Calculated properties

When amorphous As0.36Se0.14S0.5 is calculated with DFT-r2SCAN (remark: a learned potential made the glass), the static dielectric constant ε_0 is 9.53.
When amorphous B0.61Si0.22Ca0.17O1.53 is calculated with r2SCAN+rVV10 (remark: a learned potential made the glass), the density is 2.300 g/cm³, the Young's modulus (Y) is 55.0 GPa, the mean cation coordination number is 3.91, the bond length averaged over all bonds is 1.725 Å and the energy of formation ΔE_f is -2.78 eV/atom.
We ran r2SCAN with HSE06's shift on amorphous Si0.24Te0.26Se0.5 (remark: a learned potential made the glass) and found that its real part of the refractive index at 1550 nm is 2.545.
When amorphous Ge0.18S0.82 is calculated with r2SCAN+rVV10 (remark: a learned potential made the glass), the density is 2.361 g/cm³, the Young's modulus (Y) is 10.9 GPa, the average atomic coordination is 2.36, the bond length averaged over all bonds is 2.171 Å and the energy of formation ΔE_f is -0.111 eV/atom.
We ran r2SCAN+rVV10 on amorphous Si60B40 oxynitride with 50% N (remark: a learned potential made the glass) and found that its density is 2.412 g/cm³, its Young's modulus (Y) is 120 GPa, its mean cation coordination number is 3.56, its bond length averaged over all bonds is 1.602 Å and its energy of formation ΔE_f is -1.79 eV/atom.
We ran DFT-r2SCAN on amorphous Al0.52Y0.4Si0.08O1.54 (remark: a learned potential made the glass) and found that its static dielectric constant ε_0 is 11.0.
We ran DFT-r2SCAN on amorphous Si61Mg39 oxynitride with 33% N (remark: a learned potential made the glass) and found that its per-atom formation energy is -2.251 eV/atom.
We ran r2SCAN+rVV10 on amorphous Ge0.39Te0.23Se0.38 (remark: a learned potential made the glass) and found that its density is 4.803 g/cm³, its Young's modulus (Y) is 22.3 GPa, its average atomic coordination is 2.76, its bond length averaged over all bonds is 2.496 Å and its energy of formation ΔE_f is -0.0914 eV/atom.
When amorphous Sn0.7Zn0.25In0.05Ox is calculated with DFT-r2SCAN (remark: a learned potential made the glass), the static dielectric constant ε_0 is 15.6.
We ran r2SCAN+rVV10 on amorphous Si0.36Se0.21S0.43 (remark: a learned potential made the glass) and found that its density is 2.298 g/cm³, its Young's modulus (Y) is 13.1 GPa, its average atomic coordination is 2.73, its bond length averaged over all bonds is 2.197 Å and its energy of formation ΔE_f is -0.519 eV/atom.
When amorphous Si0.87P0.13O2.06 is calculated with DFT-r2SCAN (remark: a learned potential made the glass), the static dielectric constant ε_0 is 3.94.
When amorphous Al0.76Ba0.14Hf0.1O1.48 is calculated with DFT-r2SCAN (remark: a learned potential made the glass), the static dielectric constant ε_0 is 10.2.
We ran r2SCAN+rVV10 on amorphous Ge50Te50 (remark: a learned potential made the glass) and found that its density is 5.531 g/cm³, its Young's modulus (Y) is 29.5 GPa and its energy of formation ΔE_f is 0.0656 eV/atom.
We ran DFT-r2SCAN on Co0.87Hf0.07P0.06 glass (remark: a learned potential made the glass) and found that its density is 9.397 g/cm³, its average atomic coordination is 12.4, its bond length averaged over all bonds is 2.545 Å and its energy of formation ΔE_f is -0.0227 eV/atom.
When amorphous zirconium silicon aluminum oxynitride (Si/(Zr+Si+Al) = 0.38, Al/(Zr+Si+Al) = 0.07, N/(N+O) = 0.34) is calculated with r2SCAN+rVV10 (remark: a learned potential made the glass), the density is 4.472 g/cm³, the Young's modulus (Y) is 141 GPa, the mean cation coordination number is 5.23, the bond length averaged over all bonds is 2.003 Å and the energy of formation ΔE_f is -2.65 eV/atom.
We ran r2SCAN+rVV10 on amorphous Si–N (79 at.% Si and 21 at.% N, ρ = 2.633 g/cm³) (remark: a learned potential made the glass) and found that its Young's modulus (Y) is 145 GPa, its average atomic coordination is 3.80, its bond length averaged over all bonds is 2.148 Å, its energy of formation ΔE_f is -0.138 eV/atom and its p is 2.6 GPa.
We ran DFT-r2SCAN on amorphous Hf0.56Ta0.44O2.22 (remark: a learned potential made the glass) and found that its static dielectric constant ε_0 is 17.8.
When amorphous HfO2-TiO2-Al2O3-La2O3 (molar ratio 58.1:30.2:6.1:5.6) is calculated with r2SCAN+rVV10 (remark: a learned potential made the glass), the density is 7.019 g/cm³, the Young's modulus (Y) is 121 GPa, the mean cation coordination number is 5.98, the bond length averaged over all bonds is 2.086 Å and the energy of formation ΔE_f is -3.58 eV/atom.
We ran r2SCAN with HSE06's shift on amorphous In0.05Si0.21Te0.52Se0.22 (remark: a learned potential made the glass) and found that its real part of the refractive index at 1550 nm is 2.943.
When amorphous Si0.32Al0.28B0.2Zn0.2O1.56 is calculated with DFT-r2SCAN (remark: a learned potential made the glass), the static dielectric constant ε_0 is 6.14.
When amorphous In0.1Ge0.11Sb0.31Te0.48 is calculated with r2SCAN with HSE06's shift (remark: a learned potential made the glass; this method failed a lab check: Tauc gap, between like materials), the theoretical Tauc-plot optical bandgap is 0.413 eV.
When Ti0.67Al0.23B0.1 glass is calculated with DFT-r2SCAN (remark: a learned potential made the glass), the density is 4.146 g/cm³, the average atomic coordination is 11.9, the bond length averaged over all bonds is 2.798 Å and the energy of formation ΔE_f is -0.186 eV/atom.
When amorphous Hf0.58Si0.27Ti0.15O2 is calculated with DFT-r2SCAN (remark: a learned potential made the glass), the static dielectric constant ε_0 is 13.4.
When amorphous zirconium hafnium aluminum oxynitride (Hf/(Zr+Hf+Al) = 0.39, Al/(Zr+Hf+Al) = 0.21, N/(N+O) = 0.07) is calculated with r2SCAN+rVV10 (remark: a learned potential made the glass), the density is 6.831 g/cm³, the Young's modulus (Y) is 140 GPa, the mean cation coordination number is 6.07, the bond length averaged over all bonds is 2.084 Å and the energy of formation ΔE_f is -3.44 eV/atom.